First-principles data

At the r²SCAN level, Si-site P complexed with H in the vicinity of the Si(001)–Si2N2O interface (3.5 Å into the Si from interface 1) (remark: one site in one model; this method missed its lab check) shows a r(Si-H) at charge +2 of 1.493 angstrom, a harmonic Si-H stretch frequency at charge +2 of 2118 cm-1, a Si-H stretch wavenumber with anharmonic correction, charge +2 of 2027 cm-1, a harmonic Si–D stretching frequency, charge state +2 of 1524 cm-1 and an anharmonic stretch wavenumber of the Si-D bond, charge +2 of 1477 cm-1.
According to r²SCAN, N on Si's site with added H near the interface of Si4O5N2 on Si(001) (2.1 Å into the Si from interface 1) (remark: one site in one model; the passivant doesn't stay bonded at the defect; this method missed its lab check) has a r(Si-H) at charge 0 of 1.492 angstrom, a harmonic Si-H stretch frequency at charge 0 of 2151 cm-1, a Si-H stretch wavenumber with anharmonic correction, charge 0 of 2079 cm-1, a harmonic Si–D stretching frequency, charge state 0 of 1548 cm-1 and an anharmonic stretch wavenumber of the Si-D bond, charge 0 of 1510 cm-1.